Calculated properties

formula; space group; case; functional; result
rhombohedral ordered MgTe0.25Se0.75; R3m, no. 160; at 300 kelvin; r2SCAN+rVV10; "κL along a in a single 100 nm grain 7.7 W/mK; lattice thermal conductivity κL of an individual 100 nm crystallite along the b axis 7.7 W/mK; lattice contribution to the thermal conductivity along c within one grain of size 100 nm 3.6 W/mK"
YPd2Sb; Fm-3m; electrons; HSE06 + SOC; "300 K Seebeck coefficient when doped to 1e+18 carriers per cubic centimeter -7 μV K⁻¹; 300 K Seebeck coefficient when doped to 1e+19 carriers per cubic centimeter -7 μV K⁻¹; 300 K Seebeck coefficient when doped to 1e+20 carriers per cubic centimeter -7 μV K⁻¹; 300 K Seebeck coefficient when doped to 1e+21 carriers per cubic centimeter -7 μV K⁻¹"
Li3BO3; P21/c; at 300 K; r2SCAN; "cubic-to-harmonic force ratio in percent at classical thermal displacements 15; percent of heat-carrying phonon scattering due to four-phonon processes 7; wave-like tunneling share of κL in percent 9"
tetragonal In2Te2Se; I41md, no. 109; -; HSE06 + SOC; "Sa (undoped, 900 K) 170 μV K⁻¹; undoped thermopower at 900 K with ∇T along c -699 μV K⁻¹"